Computed values

When ScOsO4 [I41md, No. 109] is calculated with HSE, the average altermagnetic spin splitting (HSE06) is 0.166 eV.
We ran a study of an altermagnet's splitting in HSE06 (with r2SCAN+U+rVV10's k-mesh correction) on AgFeBr4 [P-42c, No. 112] (remark: from a coarse k-mesh) and found that its average altermagnetic spin splitting (HSE06) is 0.054 eV.
We ran HSE on Mg3V5O8 [P42/mmc, No. 131] and found that its average altermagnetic spin splitting (HSE06) is 0.075 eV.
We ran HSE on GaRuO4 [P-421m] and found that its average altermagnetic spin splitting (HSE06) is 0.059 eV.
We ran HSE on AlV2O4 [I-4m2] and found that its average altermagnetic spin splitting (HSE06) is 0.146 eV.
When CoPd2F6 [P42/mnm, No. 136] is calculated with a study of an altermagnet's splitting in HSE06 (with r2SCAN+U's k-mesh correction) (remark: from a coarse k-mesh), the average altermagnetic spin splitting (HSE06) is 0.043 eV.
When SrLaCrRuO6 [P2, No. 3] is calculated with a test of r2SCAN's magnetic order (no splitting calculated), the average altermagnetic spin splitting (HSE06) is 0.000 eV.
We ran a study of an altermagnet's splitting in HSE06 (with r2SCAN+U's k-mesh correction) on Fe2O(AsO4) [C2/c, No. 15] (remark: from a coarse k-mesh) and found that its average altermagnetic spin splitting (HSE06) is 0.140 eV.
We ran a study of an altermagnet's splitting in HSE06 (with r2SCAN+U's k-mesh correction) on α-BiFeO3 (remark: from a coarse k-mesh) and found that its average altermagnetic spin splitting (HSE06) is 0.052 eV.
When Cr5Nb2W2O18 [P-421m, No. 113] is calculated with a test of r2SCAN+U's magnetic order (no splitting calculated), the average altermagnetic spin splitting (HSE06) is 0.000 eV.
We ran a test of r2SCAN+U's magnetic order (no splitting calculated) on SrCu3O4 [P4/mmm] (remark: not an altermagnet) and found that its average altermagnetic spin splitting (HSE06) is 0.000 eV.
We ran a test of r2SCAN+U's magnetic order (no splitting calculated) on LiV5O7F [R3m] and found that its average altermagnetic spin splitting (HSE06) is 0.000 eV.
When VAsO4 [P21/c, No. 14] is calculated with a test of r2SCAN+U's magnetic order (no splitting calculated), the average altermagnetic spin splitting (HSE06) is 0.000 eV.
When VMo2O5 [Cc] is calculated with a test of r2SCAN+U's magnetic order (no splitting calculated) (remark: not an altermagnet, but too close in energy to one to be ranked), the average altermagnetic spin splitting (HSE06) is 0.000 eV.
When Ni2O(AsO4) [C2/c, No. 15] is calculated with a test of r2SCAN+U's magnetic order (no splitting calculated) (remark: not an altermagnet), the average altermagnetic spin splitting (HSE06) is 0.000 eV.
We ran HSE on Cs2TlNiBr3Cl3 [I4/mmm, No. 139] and found that its average altermagnetic spin splitting (HSE06) is 0.032 eV.